{"compound": "YIn(BO3)2", "space_group": "R-3", "method": "DFT-r2SCAN", "2p-projected electron count per B site in the occupied bands": 1.0, "occupied B 2p band center relative to the valence band maximum [eV]": -4.28, "2p-projected electron count per O site in the occupied bands": 4.9, "occupied O 2p band center relative to the valence band maximum [eV]": -2.62}
{"compound": "Hf5P2Te4", "space_group": "#166", "method": "r²SCAN+rVV10", "5p-projected electron count per Te site in the occupied bands": 4.3, "DOS-weighted average of E − EF over occupied Te 5p states [eV]": -3.72}
{"compound": "RaPb3O4", "space_group": "P-62c", "method": "DFT-r2SCAN", "6s-projected electron count per Pb site in the occupied bands": 1.6, "occupied Pb 6s band center relative to the valence band maximum [eV]": -5.92, "6p-projected electron count per Pb site in the occupied bands": 1.3, "occupied Pb 6p band center relative to the valence band maximum [eV]": -2.20, "2p-projected electron count per O site in the occupied bands": 5.0, "occupied O 2p band center relative to the valence band maximum [eV]": -1.88}
{"compound": "Au2GaBr6", "space_group": "#15", "method": "r²SCAN+rVV10", "5d-projected electron count per Au site in the occupied bands": 9.6, "DOS-weighted average of E − EF over occupied Au 5d states [eV]": -3.39, "4s-projected electron count per Ga site in the occupied bands": 1.0, "DOS-weighted average of E − EF over occupied Ga 4s states [eV]": -8.80, "4p-projected electron count per Ga site in the occupied bands": 1.6, "4p-projected electron count per Br site in the occupied bands": 5.3}